Formula  Space group  System  Functional  Remark  Result
uncovered (110) face of molybdenum  -  surface Mo atom (bonded to 10 Mo, and to 2 C of the adsorbate; level with the adsorbate-free surface's top heavy atom; one of 2 alike) beside intact adsorbed MgCp2, coverage 0.89 per nm²  r²SCAN ΔSCF on r²SCAN+rVV10 geometries  its lab check passed, but had no case like this; partly dissociated, with a bond stretched by over 18%  core-level Mo 3d5/2 binding energy (from the Fermi level, calibrated to one measured line) 227.62 eV; core-level Mo 3d5/2 binding-energy shift (relative to the substrate's own line) -0.27 eV; initial-state part of the Mo 3d5/2 shift (relative to the substrate's own line) -0.24 eV; final-state (screening) part of the Mo 3d5/2 shift (relative to the substrate's own line) -0.03 eV
silicon  -  Cu interstitial (Cu_i), neutral, 1 unpaired electron, 1e20 defects/cm³  HSE06 (partly with r²SCAN force constants) + T-matrix and Boltzmann transport  the same calculation in r2SCAN missed its lab check; leaves out scattering by the defect's spin or reorientation  lattice thermal conductivity at 200 K 119 W/(m K); lattice thermal conductivity at 400 K 66.8 W/(m K); lattice thermal conductivity at 600 K 47.3 W/(m K)
second TS in aqueous-phase acid hydrolysis of the Si-N linkage of the Si(NH2)3-NH2 silicon nitride cluster by H3O⁺  -  4 further explicit waters, etchant at 1 mol/L, associative path; at this point: H transfer  B3LYP-D4/C-PCM  -  Si-N distance (bond to the leaving group) 1.722 Å; magnitude of the imaginary frequency 575 cm-1
Al3Sc  Pm-3m  randomly placed Ga atoms on Al sites, 25.0 per 100 lattice sites, or 33% of the Al sites  PBEsol  -  root-mean-square displacement of the atoms from their lattice sites 0.03 Å; largest principal strain against the perfect crystal at equal volume (in any cell, uncertain by up to 2 points) 0.1 %
V-doped InGaZnO4 (R3m, 11.1% of Zn sites substituted, 1.4×10²¹ cm⁻³)  -  crystal with Ga and Zn in separate layers, periodic array of neutral dopants, at the undoped r2SCAN lattice, no spin-orbit coupling  TASK on r²SCAN geometries  the same calculation in HSE06 missed its lab check  calculated change in the band gap (undoped host with as many electrons in jellium) -0.034 eV; rise of the absorption edge (undoped host with as many electrons in jellium) 1.244 eV; optical effective mass (undoped host with as many electrons in jellium) 0.473 m_e; unscreened plasma energy (undoped host with as many electrons in jellium) 1.99 eV
the gas-phase dissociative electron attachment e⁻ + Hdmamp → CH2NMe2 + (CH3)2COH⁻  -  parent molecule: 1-dimethylamino-2-methyl-2-propanol  CCSD(T)//ωB97X-D3(BJ)  not checked against measurements  thermochemical threshold energy at 0 K 3.33 eV
amorphous InZnO_x (In/Zn = 1/3)  -  O atom (bonded to 4 Zn; 2.88 Å from the defect) at interstitial H (charge +1; as a hydroxyl; nearest metals Zn at 2.3 Å, Zn at 2.4 Å, In at 2.6 Å, In at 2.8 Å and In at 2.9 Å)  r2SCAN  not checked against measurements; a learned potential made the glass; without the cell's charged background, about 0.2 eV higher per unit of positive charge; with the core hole its sign may differ  initial-state O 1s binding-energy shift (relative to its element's mean in the defect-free film) -0.24 eV; initial-state O 1s binding-energy shift (relative to the same atom without the defect) 0.13 eV
LaAlO3 in non-crystalline form  -  reaction Al-O + CH3OH → Al-OCH3 + H-O of one molecule with one Al-O bond, at one 1.81 Å bond picked as typical, with the attacked Al bonded to 4 O, and the leaving O to 2 Al and 2 La at angles of 94°, 97° and 158° to the bond  rev-vdW-DF2 on r²SCAN+rVV10 geometries  barely checked against measurements; a learned potential made the glass; other bonds change too; probably about 0.2 eV too low, to judge by coupled cluster on molecules; the search is unsure in glasses with a metal; includes the molecule's move from another atom, where it may react more easily; the attacked bond doesn't fully break  activation barrier (from the molecule's lowest state beside the bond) 1.05 eV
amorphous GaZnO_x (Ga/Zn = 2/1)  -  O atom (bonded to 2 Ga and 2 Zn; 3.88 Å from the defect) at interstitial H (charge -1; as a hydroxyl; nearest metals Ga at 2.4 Å, Zn at 2.5 Å, Zn at 2.7 Å, Ga at 3.2 Å and Ga at 3.2 Å)  r2SCAN  such values missed their lab check; a learned potential made the glass; metals trap two of the electrons  quadrupole coupling C_Q of ¹⁷O -3.50 MHz; field-gradient asymmetry η 0.67
perovskite BaZrO3 with 2 Nb for Zr and 1 Ba vacancy in 8 formula units  -  lowest arrangement found, stress-free, space group R-3m  PBEsol  not checked against measurements  calculated band gap 2.72 eV
H2O adsorbed on Al-terminated NiAl(100)  -  -  rev-vdW-DF2  this method missed its lab check  adsorption energy (negative if bound) -0.87 eV
ordered Hf0.5Zr0.5O2  Pc  C-F pair (CO–FO), polar orthorhombic phase, Hf and Zr in alternate (001) planes, charge -2, spin 1/2, on the O site with 1 Hf and 2 Zr at a mean 2.11 Å and the O site with 2 Hf and 2 Zr at a mean 2.19 Å, about C1 symmetry, nucleus: Zr with 6 O at 2.11 to 2.43 Å and 1 F at 2.14 Å, with the most spin  PBEsol on HSE06 geometries  hardly checked against measurements for such a metal; much of the isotropic part may be the PAW potential's error; the isotropic part is numerically unsure by about 3 MHz; the orbital term is left out, and may be large; the isotropic part lacks core polarization  isotropic ⁹¹Zr hyperfine coupling a 48.6 MHz
ruthenium dioxide  P42/mnm  diffusion of interstitial B, in the fastest direction, along [001], under 1 bar each of B2H6 and H2, as if the solution stayed dilute and no compound formed  RPBE + harmonic transition-state theory on rescaled r²SCAN geometries and vibrations  not checked against measurements; run without spin, though r2SCAN would give the crystal moments; beyond the dilute limit, so only a formal value  log10 of the permeability in atoms/(m s) (100 °C) 34.3; log10 of the permeability in atoms/(m s) (400 °C) 31.3; log10 of the permeability in atoms/(m s) (800 °C) 30.0
amorphous GaF3 (a-GaF3)  -  ligand transfer F* + SiHCl(CH3)2 → Cl* + SiHF(CH3)2, which hands Cl to a top Ga atom (originally bonded to 5 F), 1.39 nm² cell  RPBE//r²SCAN+rVV10  r2SCAN+rVV10 missed its lab check on barriers; a more strongly bound state lies off this path; one site of one small amorphous model  overall barrier (largest rise from any state to a later one, desorption included) 0.50 eV
the gas-phase protolysis SiCl(CH3)2(N(CH3)2) + HCl → SiCl2(CH3)(N(CH3)2) + CH4  -  -  ωB97M-V//ωB97X-D3(BJ)  -  reaction enthalpy at 298 K -97.2 kJ/mol; Gibbs energy of reaction at 100 °C and 1 bar -97.2 kJ/mol; Gibbs energy of reaction at 200 °C and 1 bar -97.0 kJ/mol; Gibbs energy of reaction at 300 °C and 1 bar -96.5 kJ/mol; Gibbs energy of reaction at 400 °C and 1 bar -95.9 kJ/mol
gallium phosphide  -  N-vacancy pair (NP–VP), charge +3  r2SCAN  -  Bader charge of Ga (one atom 4.6 Å from the defect's centre) 0.74 e; Bader charge of P (mean over 4 atoms 5.0 Å from the defect's centre) -0.80 e; Bader charge of P (one atom 5.7 Å from the defect's centre) -0.78 e
gas-phase dissociation Cr(CO)4(NMe3)⁺ → Cr(CO)3(NMe3)⁺ + CO  -  -  ωB97M-V//ωB97X-D3(BJ)  not checked against measurements; far from the other functionals; the double hybrid and the other functionals disagree; a ground state's spin is unsure  dissociation energy at 0 K 0.53 eV
4H-SiC(0001) with every top-layer Si capped by one OH  -  reaction O-H* + AlMe3 → O-AlMe2* + CH4 (first ligand exchange), 0.98 nm² cell  transition-state theory on HSE06-D3(BJ)//r²SCAN+rVV10 with a CCSD(T) cluster correction  r2SCAN+rVV10 missed its lab check on barriers; a lower path may exist; on the hexagonally stacked one of this polytype's two terraces  log10 of the rate constant of crossing the barrier in s⁻¹ (from the adsorbed state, 300 °C) 7.4; log10 of the rate constant of crossing the barrier in s⁻¹ (from the adsorbed state, 400 °C) 8.1
clean AlN(10-10) slab  -  intact adsorbed CF2, coverage 1.08 per nm²  r²SCAN on r²SCAN+rVV10 geometries  at best metastable, as a reacted form is lower  shift of the vacuum level by the adsorbate (relative to the adsorbate-free surface) 0.57 eV
rutile GeO2  P42/mnm  Tc on Ge's site, charge 0, spin 3/2, about D2h symmetry, nucleus: Tc with 6 O at 1.97 to 1.98 Å, part of the defect and with the most spin  r²SCAN on HSE06 geometries  transition-metal guests' couplings missed their lab check; the orbital term is left out, and may be large  isotropic ⁹⁹Tc hyperfine coupling a -324 MHz; axial ⁹⁹Tc hyperfine coupling b (A∥ = a + 2b) -4.87 MHz
Cl2 on the clean bixbyite Y2O3(111) surface  -  coverage 0.52 per nm², intact  r²SCAN+rVV10  not checked against measurements; at best metastable, as a reacted form is lower in r2SCAN+rVV10  adsorption energy (negative if bound) -1.02 eV
the reaction Al(N(CH3)2)3I* → Al(N(CH3)2)2I* + N(CH3)2* on Al-terminated D023-ZrAl3(110)  -  -  rev-vdW-DF2  -  Al-N distance in the transition state (breaking bond) 2.73 Å; magnitude of the transition state's imaginary frequency (rigid slab) 69 cm-1; net Bader charge on the adsorbate in the transition state -1.65 e; zero-point correction to the forward barrier -0.03 eV
gas-phase oxidative addition Ir(hfac)(CO)2 + H2O → IrH(hfac)(OH)(CO)2  -  hfac: hexafluoroacetylacetonate  ωB97X-D3(BJ)  -  Hirshfeld charge on the Ir in the product 0.29 e
gallium arsenide  -  Pt replacing Ga (PtGa), charge +1, no free-carrier scattering, 1e20 defects/cm³  r²SCAN + T-matrix and Boltzmann transport  this method missed its lab check on dopants that give free carriers; the defect's scattering is probably a little low; rough, as its electronic state depends on the k-points; rough, as its distortion may be an artifact of one k-point; sensitive to a small gap between the defect's levels  mean phonon-defect scattering rate (0.5 THz) 3.1 ns⁻¹; mean phonon-defect scattering rate (1 THz) 300 ns⁻¹; mean phonon-defect scattering rate (1.5 THz) 80 ns⁻¹; mean phonon-defect scattering rate (2 THz) 85 ns⁻¹; mean phonon-defect scattering rate (3 THz) 68 ns⁻¹; mean phonon-defect scattering rate (4 THz) 53 ns⁻¹
germanium  -  substitutional Cu dopant (CuGe), at the measured lattice, charge -2, spin 1/2, about Cs symmetry, nucleus: Ge with 4 Ge at 2.44 to 2.46 Å, 6.0 Å from the atom with the most spin  HSE06  probably depends on the cell's size; sensitive to the k-mesh; the isotropic part lacks core polarization  principal ⁷³Ge hyperfine value (smallest in size) -4.07 MHz; principal ⁷³Ge hyperfine value (middle in size) -4.11 MHz; principal ⁷³Ge hyperfine value (largest in size) -7.30 MHz
clean (0001) surface of β-Si3N4  -  F atom (bonded to Si of the surface; F-surface Si 1.58 Å) of reacted CF4 (split into CF2 (on N) and 2 × F (on Si)), coverage 0.67 per nm²  r²SCAN+rVV10  the surface is metastable, as it has a lower form; other products may be lower  height above the adsorbate-free surface's top heavy atom 1.0 Å
reaction MoO2Br2(g) + 2 (CH3)2NNH2(g) → MoN(s) + Br2(g) + 2 HCN(g) + 2 CO(g) + 7 H2(g) + 1/2 N2(g)  -  -  r²SCAN+rVV10//rev-vdW-DF2  this method missed its lab check, putting depositions too far uphill  electronic reaction energy 8.13 eV; reaction free energy with each gas at 1 bar (200 °C) 0.43 eV; reaction free energy with each gas at 1 bar (300 °C) -0.81 eV; reaction free energy with each gas at 1 bar (400 °C) -2.07 eV
bimolecular gas-phase exchange WOF4 + BCl3 → WOClF3 + BCl2F  -  -  ωB97M-V//ωB97X-D3(BJ)  not checked against measurements  transition-state enthalpy at 298 K (relative to the separated reactants, singlet path, step 1 of 2) -1.9 kJ/mol
SnGeSSe monolayer of the SnS structure type whose top side carries Ge and S and whose bottom side carries Sn and Se  -  second-lowest form kept from a search in a 2×2 cell, on the polar form's lattice, space group P1  r²SCAN+rVV10  not checked against measurements; only roughly relaxed, and may have returned to the polar or another known form  energy relative to the polar form 12.00 meV per 4-atom cell; magnitude of the electrostatic potential step across it 0.47 V; thickness between its outer atomic planes 3.31 Å
transition state of the gas-phase oxygen transfer Cu(hfac) + N2O → CuO(hfac) + N2  -  singlet path; hfac: hexafluoroacetylacetonate  ωB97X-D3(BJ)  spin-contaminated  magnitude of the imaginary frequency 643 cm-1; total Hirshfeld charge on the first reactant's atoms 0.24 e; magnitude of the net spin population on the first reactant's atoms 0.61
magnesium oxide  -  F-Sc pair (FO–ScMg), charge +1, spin 1/2, about C2v symmetry, nucleus: O with 6 Mg at 2.09 to 2.10 Å, 4.7 Å from the atom with the most spin, mean of 2 alike  r²SCAN on HSE06 geometries  -  quadrupole coupling eQVzz/h of ¹⁷O 0.16 MHz; net spin on the atom (in its Voronoi cell) 0.001 electrons
rutile titanium dioxide  -  Mg-H pair (Mg_Ti–H_i), charge 0, spin 1/2, about C1 symmetry, nucleus: Mg with 6 O at 2.02 to 2.09 Å, part of the defect, 2.09 Å from the atom with the most spin  DD-PBE0 on HSE06 geometries  this charge is never the stable one  quadrupole coupling eQVzz/h of ²⁵Mg 2.48 MHz; net spin on the atom (in its Voronoi cell) -0.003 electrons